clean Al(111), surface Al atom (bonded to 7 Al, and to Cl and Mo of the adsorbate; 0.3 Å above the adsorbate-free surface's top heavy atom) beside the adsorbed product of the step MoCl5 → MoCl4* + Cl*, θ = 0.91 nm⁻² by r2SCAN+rVV10 (remark: the product may have lower forms) -> shortest Al–Al bond 2.82 angstrom, longest Al-Al bond distance 2.99 angstrom, Al–Cl bond length to the adsorbate 2.31 angstrom, Al–Mo bond length to the adsorbate 3.01 angstrom